Simulation summary

When GaCd2CuTe4 (No. 121) (temperature: 300, doping: 20) is calculated with r2SCAN with spin-orbit coupling, the electron m*_cond at n = 10²⁰ cm⁻³ and 300 K is 0.25 m0, the (S²σ)_max for electron doping (CRTA, τ = 10 fs, T = 300 K) is 1.0 μW/(cm K²), the peak thermoelectric power factor (PF) for electrons along the most favorable axis at 300 K with a constant relaxation time of 10 fs is 1.1 μW/(cm K²), the hole conductivity effective mass m*c (p = 10²⁰ cm⁻³, T = 300 K) is 0.63 m0, the maximum p-type power factor at 300 K (τ = 10 fs) is 5.6 μW/(cm K²) and the p-type PF_max (best axis, 300 K, τ = 10 fs) is 5.8 μW/(cm K²).

When interstitial magnesium in IrSc6O12 (No. 148) is calculated with r2SCAN, the interstitial magnesium binding energy is 3.45 eV, the insertion voltage for a single Mg atom is 1.73 V, the ΔV on adding one Mg atom is 7.2 Å3 and the total magnetic moment of the cell with one extra Mg atom relative to the pristine cell is 0.00 μB.

When the (11-20) surface of Yb3Ge5 (P-62m) is calculated with r2SCAN, the surface energy per unit area is 0.97 J m-2.

When Al9Co2Sr (21-31) (No. 191) (no spin) is calculated with r2SCAN, the surface energy per unit area is 1.50 J m-2.